Simulation summary

We ran PBEsol on the (1 0 1) surface plane of PdNiSn₄ (P4/mmm) (3.7 Å film) (remark: doubtful) and found that its average DOS within approximately ±0.2 eV of the Fermi level is 0.667 states/eV per atom. We ran HSE06 on Na2HSI (P-1) and found that its calculated width of the largest electronic gap close to EF is 4.486 eV and its calculated highest occupied to lowest unoccupied eigenvalue gap is 4.486 eV.